Calculated properties

r2SCAN predicts that RbBa2P5O15 [Pc, No. 7] has an electron effective mass along a direction 12° from the reciprocal axis c* of 0.50 m_0, an electron effective mass along b of 0.55 m_0 and an effective electron mass at 12° to the a direction of 0.56 m_0. r2SCAN gives Rb5CuO2(CO3) [Pmm2, No. 25] an electron effective mass along b of 0.59 m_0, an electron m* (∥ a) of 0.91 m_0 and a c-axis electron effective mass of 1.4 m_0. r2SCAN+rVV10 predicts that SrAg2GeS4 [Pmn2_1, No. 31] has an electron m* (∥ a) of 0.21 m_0, a c-axis electron effective mass of 0.23 m_0 and an electron effective mass along b of 0.27 m_0. r2SCAN predicts that tetragonal Rb2KScF6 has an effective mass of electrons in the (001) plane of 0.52 m_0 and a c-axis electron effective mass of 0.57 m_0. r2SCAN+U gives Ca2Mn(PO4)2·2H2O [P-1, No. 2] a m_e* at 23° from [110] of 0.49 m_0, an electron effective mass along a direction 6° from the reciprocal axis c* of 0.50 m_0 and an electron effective mass at 15° from the b axis of 0.52 m_0. r2SCAN+rVV10 gives NaVP2Se6 [C2, No. 5] a m_e* at 5° from the (100) plane normal of 1.5 m_0, an electron effective mass m_e* at 5° from c of 3.3 m_0 and an electron effective mass along b of 10 m_0. r2SCAN+rVV10 predicts that PbC12N4H10Cl2 [P-1] has a m_e* at 14° from [101] of 1.3 m_0, a m_e* at 17° from [1−1−1] of 3.8 m_0 and a m_e* at 27° from [110] of 16 m_0. r2SCAN predicts that Sr2HfO4 [Pbam, No. 55] has a c-axis electron effective mass of 0.40 m_0, an electron m* (∥ a) of 0.74 m_0 and an electron effective mass along b of 0.90 m_0. r2SCAN predicts that AlRhSe3 [Pnma, No. 62] has an electron effective mass along b of 0.87 m_0, an electron m* (∥ a) of 1.1 m_0 and a c-axis electron effective mass of 1.2 m_0. r2SCAN+U predicts that FeSe4O10 [Pnc2] has an electron effective mass along b of 1.3 m_0, an electron m* (∥ a) of 2.9 m_0 and a c-axis electron effective mass of 16 m_0. r2SCAN predicts that K6TlF12 [R-3, No. 148] has an effective mass of electrons in the (001) plane of 17 m_0 and a c-axis electron effective mass of 15 m_0. r2SCAN+rVV10 gives K3PmDy2S6 [C2/m, No. 12] an electron effective mass along b of 0.50 m_0, an electron m* (∥ a) of 0.50 m_0 and an out-of-plane (⊥ ab) electron effective mass m* of 0.72 m_0. r2SCAN+rVV10 gives C2I2F4 [P21/c] a m_e* at 15° from the (100) plane normal of 0.67 m_0, an electron effective mass along b of 1.1 m_0 and an electron effective mass m_e* at 15° from c of 15 m_0. r2SCAN predicts that K2Be2Si6O15 [Cmc21] has an electron m* (∥ a) of 0.54 m_0, an electron effective mass along b of 0.55 m_0 and a c-axis electron effective mass of 0.56 m_0. r2SCAN gives barium pyroborate [P2_1/c, No. 14] an out-of-plane (⊥ ab) electron effective mass m* of 0.52 m_0, an electron effective mass along b of 0.56 m_0 and an electron m* (∥ a) of 0.61 m_0. r2SCAN predicts that Tl2ThU3O12 [R-3m, No. 166] has an effective mass of electrons in the (001) plane of 16 m_0 and a c-axis electron effective mass of 31 m_0. r2SCAN predicts that AcAgMo2O8 [P-3m1, No. 164] has an effective mass of electrons in the (001) plane of 3.9 m_0 and a c-axis electron effective mass of 7.3 m_0. r2SCAN predicts that Ra2Ca(BO3)2 [C2/m, No. 12] has an electron effective mass along a direction 8° from the reciprocal axis c* of 0.28 m_0 and an electron effective mass perpendicular to that direction of 0.53 m_0. r2SCAN+rVV10 gives YInSe2 [R3m, No. 160] an effective mass of electrons in the (001) plane of 0.53 m_0 and a c-axis electron effective mass of 0.42 m_0. r2SCAN gives ZrTiIr2Sb2 [Pm] an out-of-plane (⊥ ab) electron effective mass m* of 0.56 m_0, an electron effective mass along b of 0.83 m_0 and an electron m* (∥ a) of 0.84 m_0. r2SCAN+U gives Li2BaMnV2O8 [P-3] an effective mass of electrons in the (001) plane of 7.7 m_0 and a c-axis electron effective mass of 18 m_0. r2SCAN gives SrYb(CN2)Cl2 [Cm, No. 8] an electron effective mass along b of 0.42 m_0, a m_e* at 8° from [101] of 0.48 m_0 and an electron effective mass m_e* at 23° from c of 0.71 m_0. r2SCAN+rVV10 gives Cs4RbCl5 [Immm] an electron m* (∥ a) of 0.42 m_0, an electron effective mass along b of 0.42 m_0 and a c-axis electron effective mass of 0.43 m_0. r2SCAN+rVV10 predicts that TlPmMgBr6 [P-31c, No. 163] has an effective mass of electrons in the (001) plane of 1.0 m_0 and a c-axis electron effective mass of 2.2 m_0.